Task: estimate the PBEsol result for tetragonal Ba$_4$Zr$_2$HfTiO$_{12}$ (I4mm).
Answer: energy of mixing from Ba2ZrTiO6 and Ba2ZrHfO6 in the P4mm structure 8.323 meV/atom